[SevenNet-0 (machine-learned potential)] rhombohedral InLi2KF6 (space group R-3): bulk modulus K = 33 GPa
[HSE06] monoclinic InTlK2Sb2 (space group Cm): bulk modulus K = 19 GPa
[PET-OMat-S (machine-learned potential)] monoclinic RhRuCa2O6 (space group C2/m): bulk modulus K = 153 GPa
[r2SCAN] tetragonal ordered Hf0.5Ti0.5CoGe2 (space group P4mm): bulk modulus K = 140 GPa
[PET-OMat-S (machine-learned potential)] triclinic FeGa3La4O12 (space group P-1): bulk modulus K = 155 GPa
[MACE-MPA-0 (machine-learned potential)] orthorhombic Zn6CuIr (space group Pmm2): bulk modulus K = 108 GPa
[PBEsol] B1 InSb, at a pressure of 1 GPa: bulk modulus K = 62 GPa [observed: InSb (zincblende, F-43m) at ambient pressure: bulk modulus = 47.4 GPa]
[SevenNet-l3i5 (machine-learned potential)] KVTe2O8 (space group C2/m): bulk modulus K = 20 GPa
[r2SCAN] monoclinic SnThSe3 (space group P21/m): bulk modulus K = 38 GPa
[MACE-MPA-0 (machine-learned potential)] tetragonal Ga6NiLi (space group P4/mmm): bulk modulus K = 56 GPa
[PET-OMAD-S (machine-learned potential)] tetragonal W7BaO9 (space group P4/mmm): bulk modulus K = 247 GPa
[r2SCAN] Sc4CdCu2Zn (space group R-3m): bulk modulus K = 85 GPa